Within DFT-r2SCAN, Si₂GeC (P4̄m2, no. 115) (remark: doubtful: it includes the strain energy of another functional's geometry) is found to have an excess enthalpy over a mechanical mixture of F4̄3m SiC and F4̄3m SiGe of 458.1 meV atom⁻¹.
Si₄GeC₃ (P4̄3m, no. 215) was studied in DFT (LDA), where its excess enthalpy over a mechanical mixture of F4̄3m SiC and F4̄3m SiGe equals 397.1 meV atom⁻¹.
Within revTPSS, Si4Ge3C (P-43m) (remark: doubtful: it includes the strain energy of another functional's geometry) is found to have an excess enthalpy over a mechanical mixture of F4̄3m SiC and F4̄3m SiGe of 268.6 meV atom⁻¹.